Simulation summary

Q: What does SCAN+rVV10 give for AgAl₈Ir₂Ni₂Pt₃ (Amm2, No. 38) (remark: doubtful: it includes the strain energy of another functional's geometry)?
A: The mixing enthalpy with respect to I4mm IrPt₂NiAl₄ and I4mm IrAg₂NiAl₄ is 20.43 meV per atom.

Q: What does SCAN+rVV10 give for AgAl₄IrNiPt (Amm2, No. 38) (remark: doubtful: it includes the strain energy of another functional's geometry)?
A: The mixing enthalpy with respect to I4mm IrPt₂NiAl₄ and I4mm IrAg₂NiAl₄ is 10.90 meV per atom.